Simulation summary

According to DFT-r2SCAN, an In atom (bonded to 5 O; 3.29 Å from the defect) at interstitial H (charge +1; as a hydroxyl; nearest metals Ga at 2.4 Å, In at 2.7 Å, Ga at 2.8 Å, In at 2.9 Å and In at 3.1 Å) in non-crystalline In-Ga oxide of metal composition In:Ga = 1:1 (remark: not checked against measurements; a learned potential made the glass; includes a lasting rearrangement of the glass; without the cell's charged background, about 0.2 eV higher per unit of positive charge; with the core hole its sign may differ) has an initial-state In 1s binding-energy shift (relative to its element's mean in the defect-free film) of 0.78 eV and an initial-state In 1s binding-energy shift (relative to the same atom without the defect) of -0.12 eV.
At the DFT-r2SCAN level, an In atom (bonded to 5 O; 3.59 Å from the defect) at an O vacancy holding one H (charge +1; as H on metal; the missing O was bonded to 4 In; nearest metals In at 2.0 Å, In at 2.3 Å, In at 2.5 Å, In at 2.7 Å and In at 3.6 Å) in amorphous mixed oxide of indium, gallium and zinc in the atomic proportions 2:1:1 (remark: not checked against measurements; a learned potential made the glass; without the cell's charged background, about 0.2 eV higher per unit of positive charge; with the core hole its sign may differ) shows an initial-state In 1s binding-energy shift (relative to its element's mean in the defect-free film) of 0.01 eV and an initial-state In 1s binding-energy shift (relative to the same atom without the defect) of 0.00 eV.